Simulation summary

[HSE06 hybrid DFT] bismuth ad-atom on a single freestanding sheet of 2H-phase MoTe2 (remark: lacks dispersion, which matters here; such sites, shapes and spins missed their lab check): dNN(Bi–Te), q = 0 = 3.77 Å, Bi atom height h relative to the outer atomic plane of the sheet at charge 0 = 3.17 Å, Bader net charge on bismuth in charge state 0 = 0.06 e